DFT results

r2SCAN run on rhombohedral Y2Ga2Se (space group R-3m, no. 166), biaxial ε∥ = -1.5%, (0001) plane finished: V/N = 21.9 A^3/atom
PBEsol run on rhombohedral CaGa2AsPO7 (space group R3, no. 146) finished: V/N = 14.9 A^3/atom